## K3NaAg4(NO3)4F4 (0 3 1) (space group Pm, #6)
DFT (r2SCAN) results
remark: may be polar
surface energy: 0.29 J/m²

## Cu2MoO4 (21-31) (space group R-3, #148)
r2SCAN+U+rVV10 results
surface energy: 0.53 J/m²

## ZrTi3CrMn3Fe4 (1 1 2) (space group Cm, #8)
DFT (r2SCAN) results
surface energy: 2.34 J/m²

## TlAg2IO6 (0001) (space group R-3, #148)
r2SCAN+rVV10 results
surface energy: 0.73 J/m²